DFT results

GaSeSi2 (space group P-3m1, #164)
functional: r2SCAN+rVV10
calculated band gap: 1.02 eV

HgTe6 (space group C2, #5)
functional: HSE06 hybrid DFT
calculated band gap: 1.03 eV

LiMgMoN4Y (space group Pc, #7)
functional: HSE06 hybrid DFT
calculated band gap: 3.62 eV

Cu2Ag2Sn (space group P4/m)
functional: r2SCAN+rVV10
calculated band gap: 0.00 eV

As2S2Sn (space group R-3m, #166)
functional: HSE06 hybrid DFT
calculated band gap: 0.27 eV

SV (space group Pmmn, #59)
functional: HSE06 hybrid DFT
calculated band gap: 2.19 eV

NaInSb2 (space group Aem2)
functional: HSE06 hybrid DFT
calculated band gap: 0.00 eV

SbTl (space group Pm-3m, #221)
functional: r2SCAN+rVV10
calculated band gap: 0.00 eV

GaSn7 (space group P-43m, #215)
functional: r2SCAN meta-GGA
calculated band gap: 0.00 eV

Li8O6Tc (space group R-3, #148)
functional: r2SCANh
calculated band gap: 3.25 eV

BK3O13V4 (space group P3, #143)
functional: HSEsol
calculated band gap: 3.61 eV

Zn3ZrTi2N6 (space group Cc)
functional: r2SCANh
calculated band gap: 3.22 eV

AlCrLa3Te7 (space group P6_3, #173)
functional: HSE06 hybrid DFT
calculated band gap: 0.00 eV

BaGa2Si4 (space group Cmc2_1, #36)
functional: HSE06 hybrid DFT
calculated band gap: 0.00 eV

P2S3 (space group Pnn2, #34)
functional: HSE06 hybrid DFT
calculated band gap: 2.78 eV

O8SnZr3 (space group P1, #1)
functional: HSE06 hybrid DFT
calculated band gap: 5.17 eV

4H-GaN (space group P6_3mc, #186)
functional: DD-r2SCANH with spin-orbit coupling
calculated band gap: 3.53 eV
lab value: GaN (2H, P63mc): band gap 3.39 eV (direct)

W3MoRe2C6 (space group P-6)
functional: r2SCAN meta-GGA
calculated band gap: 0.00 eV

ordered Mg0.2Zn0.8S (space group Cmc2_1, #36)
functional: HSE06 hybrid DFT
calculated band gap: 3.70 eV

PdPtSe3 (space group P2/c, #13)
functional: HSE06 hybrid DFT
calculated band gap: 0.00 eV

Cd2Hg3P12Zn (space group C222_1, #20)
functional: HSE06 hybrid DFT
calculated band gap: 1.07 eV

Li2Na2NbO4 (space group P2/c, #13)
functional: r2SCAN meta-GGA
calculated band gap: 0.00 eV

AlCaGeN3 (space group Cc, #9)
functional: HSE06 hybrid DFT
calculated band gap: 4.68 eV

AuNaS (space group C2/m, #12)
functional: HSE06 hybrid DFT
calculated band gap: 2.63 eV